Simulation summary

crystal & symmetry & system & functional & remark & highest-frequency Γ mode without LO–TO splitting [1/cm] \\
\hline
Cr3Si-type Mo3Os & - & +2.4% biaxial strain parallel to (001) & DFT-PBE & without LO-TO splitting & 265 \\
La2ScAlO6 & P4/mmm & - & SevenNet-0 (machine-learned potential) & without LO-TO splitting & 726 \\